First-principles data

We ran PBEsol on ZrTiPt [I4mm] and found that its Debye temperature from elastic wave velocities is 314.8 K. When Na2Li2HfO4 [#12] is calculated with PBEsol, the Debye temperature from elastic wave velocities is 448.5 K.